DFT results

## tetragonal Ge$_{2}$PbSi (#115), -3% strain applied along the [110] axis
PBEsol results
lattice constant a: 4.111 Å
lattice constant c: 24.27 Å
density: 6.168 g/cm³
mean distance to the nearest neighbour: 2.513 Å
shortest distance from Ge to its first shell of neighbours: 2.437 Å
longest distance from Ge to its first shell of neighbours: 2.687 Å

## orthorhombic F$_{6}$NaTlZn$_{2}$ (#25), under 5 GPa
PBEsol results
lattice constant a: 3.983 Å
lattice constant b: 7.958 Å
lattice constant c: 3.992 Å
density: 6.195 g/cm³
mean distance to the nearest neighbour: 2.117 Å